Simulation summary

We ran rev-vdW-DF2 on an ordered monolayer of the alcohol C12H26O (R-OH → RO* + ½ H2, R = dodecyl) on clean silver (111) surface (areal density 5.56 nm⁻², 2-molecule supercell) (remark: this kind of calculation missed its lab check) and found that its monolayer thickness d between the uppermost atoms of the uncoated substrate and of the molecules, neglecting H is 15.0 Å.
We ran rev-vdW-DF2 on an ordered monolayer of the carboxylic acid C12H22O2 (R-COOH → RCOO* + H*, R = undec-10-enyl, H* on a surface anion) on clean anatase TiO2(101) surface (areal density 2.58 nm⁻², 1-molecule supercell) (remark: this kind of calculation missed its lab check) and found that its monolayer thickness d between the uppermost atoms of the uncoated substrate and of the molecules, neglecting H is 8.0 Å.